Ni₅Pt₃ (P2/m); r²SCAN; maximum magnetic moment on an individual atom: 0.98 μB; volume magnetization μ0M: 0.61 T; abs(P(EF)): 50 %; energetic preference for ferromagnetism over the lowest-lying alternative ordering: 71 meV per magnetic atom
Mg₂CdBe₂Te₅ (C2); r²SCAN+rVV10; modulus of elasticity in shear: 21 GPa; elastic modulus (E): 54 GPa
Hf₂GeAs₃ (P-4m2); r²SCAN; volumetric mass density: 9.74 g cm⁻³; E_hull (compound itself excluded from the hull): 20 meV atom⁻¹; cohesive energy: 4.99 eV per atom; D(EF): 0.31 per eV per atom
Zr₂VAl₃ (R-3m); r²SCAN; maximum magnetic moment on an individual atom: 2.08 μB; volume magnetization μ0M: 0.00 T; abs(P(EF)): 0.00 %; energetic preference for ferromagnetism over the lowest-lying alternative ordering: -347 meV per magnetic atom
(012) SrYGaGeO₆ surface (Pc); r²SCAN+rVV10; γ_surf: 1.46 J/m²
HgMo2Te4 (P-3m1); HSEsol; calculated smallest direct gap: 1.51 eV; calculated band gap with SOC: 1.10 eV; volumetric mass density: 8.46 g cm⁻³; E_hull (compound itself excluded from the hull): 22 meV atom⁻¹
BeSi₄O₉ (C2); HSEsol; net magnetic moment μ: 0.00 μB/atom
InSbSe₂ (R-3m); r²SCAN+rVV10; volumetric mass density: 6.15 g cm⁻³; E_hull (compound itself excluded from the hull): 162 meV atom⁻¹; cohesive energy: 3.04 eV per atom; D(EF): 0.04 per eV per atom